Calculated properties

Calculations on ZrSnSi2O8 (P1) with MS2 (remark: doubtful: it includes the strain energy of another functional's geometry) yield a mixing enthalpy with respect to P21 SnSiO4 and P21 ZrSiO4 of 34.38 meV atom⁻¹.